Formula & Symmetry & Case & Functional & Remark & Result \\
\hline
tilasite (CaMgAsO4F) & - & phosphorus incorporated on the arsenic sublattice (P_{As}), 1 out of 4 & hybrid DFT (HSE06) & - & lattice parameter a 6.680 Å; cell parameter along the b axis 8.895 Å; lattice parameter c 7.081 Å; mean dopant-site bond length (CN = 4) 1.547 Å; relative change in volume per atom -1.591 % \\
Rb4PtAs2 & R-3m & P substituting for As, 1 in 8 & DFT (r2SCAN) & - & lattice parameter a 5.863 Å; lattice parameter c 28.10 Å; avg. dopant–NN distance 2.220 Å; relative change in volume per atom -0.669 % \\
CrMn2Ga & Fm-3m & - & DFT (PBEsol) & doubtful & lattice parameter a 5.663 Å \\
Mn2TiCrTe6 & R3 & Fe substituting for Mn (next to 6 Te and 1 Ti), 1 in 8 & DFT (PBEsol) & - & lattice parameter a 6.743 Å; lattice parameter c 17.57 Å; mean dopant-site bond length (CN = 7) 2.672 Å; relative change in volume per atom -0.673 % \\
Ag9Zn2Al & P4/mmm & - & DFT (r2SCAN) & - & lattice parameter a 4.085 Å; lattice parameter c 11.89 Å \\
MnCo2Al & Fm-3m & cadmium incorporated on the aluminum sublattice (Cd_{Al}), 1 out of 8 & DFT (r2SCAN) & - & lattice parameter a 5.710 Å; mean dopant-site bond length (CN = 8) 2.527 Å; relative change in volume per atom 2.618 % \\
RaCuB2O5 & C2 & iron incorporated on the copper sublattice (Fe_{Cu}), 1 out of 6 & DFT (r2SCAN) & - & lattice parameter a 6.528 Å; cell parameter along the b axis 9.246 Å; lattice parameter c 4.190 Å; mean dopant-site bond length (CN = 4) 1.957 Å; relative change in volume per atom 0.276 % \\
SrAlSi2 & P-3m1 & - & DFT (r2SCAN) & - & lattice parameter a 4.117 Å; lattice parameter c 12.48 Å \\
Cu2MnGaSe4 & I-42m & silicon incorporated on the gallium sublattice (Si_{Ga}), 1 out of 4 & DFT (PBEsol) & - & lattice parameter a 5.566 Å; lattice parameter c 10.96 Å; mean dopant-site bond length (CN = 4) 2.326 Å; relative change in volume per atom -0.281 % \\
Ga2Al2As3Sb & P3m1 & beryllium incorporated on the aluminum sublattice (Be_{Al}) (site 2 of 2), 1 out of 8 & DFT (r2SCAN) & - & lattice parameter a 4.042 Å; lattice parameter c 13.47 Å; mean dopant-site bond length (CN = 4) 2.330 Å; relative change in volume per atom -1.917 % \\
HfTiS2Se2 & P2/m & antimony incorporated on the titanium sublattice (Sb_{Ti}), 1 out of 4 & r²SCAN+D3(BJ) & - & lattice parameter a 5.956 Å; cell parameter along the b axis 3.634 Å; lattice parameter c 6.271 Å; mean dopant-site bond length (CN = 6) 2.639 Å; relative change in volume per atom 2.485 % \\
SrLa2ZrO6 & R3 & nitrogen incorporated on the oxygen sublattice (N_{O}) (next to 1 Zr), x_N = 16.7% & hybrid DFT (HSE06) & - & lattice parameter a 6.021 Å; lattice parameter c 15.56 Å; avg. dopant–NN distance 2.213 Å; relative change in volume per atom 2.751 % \\